Formula; Case; Functional; Remark; Zero-point correction to the energy of the molecule beside the bond before it reacts (relative to the free gas and the empty glass) [eV]; Zero-point correction to the reaction energy (from the free gas and the empty glass) [eV]
GeS2 in the amorphous state; reaction S-S + CH3OH → S-OCH3 + H-S of one molecule with one S-S bond, at a representative 2.05 Å bond whose attacked S binds 1 S and 1 Ge and whose leaving S binds 1 S and 1 Ge at 101° to the bond; r2SCAN+rVV10; a learned potential made the glass; 0.06; -0.03